| crystal | space group | functional | electronic contribution to the dielectric constant from r2SCAN |
|---|---|---|---|
| ordered CsGeBr<sub>1.5</sub>Cl<sub>1.5</sub> | P3m1, #156 | DFT (r2SCAN) | 3.30 |
| TlH<sub>3</sub>S<sub>2</sub> | Pmma, #51 | DFT (r2SCAN) | 4.21 |
| AlSbSe<sub>3</sub> | Cmc2<sub>1</sub>, #36 | DFT (r2SCAN) | 8.32 |
| AlRhO<sub>3</sub> | C2/m, #12 | DFT (r2SCAN) | 5.18 |
| ZnAlSbTe | Cc | DFT (r2SCAN) | 9.32 |
| NaMgP | P4/nmm, #129 | DFT (r2SCAN) | 5.92 |
| SrGaGeH | P3m1, #156 | DFT (r2SCAN) | 13.30 |
| LiSbO3 | R3c | DFT (r2SCAN) | 3.92 |
| K<sub>3</sub>Pb<sub>2</sub>Sn<sub>4</sub>H<sub>3</sub> | P31m, #157 | DFT (r2SCAN) | 12.46 |
| NbSBr | R3m, #160 | DFT (r2SCAN) | 11.60 |
| PbLaCuS<sub>3</sub> | Cmcm, #63 | DFT (r2SCAN) | 8.38 |
| ScAlO3 | P63/mmc | DFT (r2SCAN) | 3.76 |
| Ba<sub>2</sub>AsI | R-3m, #166 | DFT (r2SCAN) | 5.51 |
| tetragonal double perovskite barium yttrium tantalate | - | DFT (r2SCAN) | 4.26 |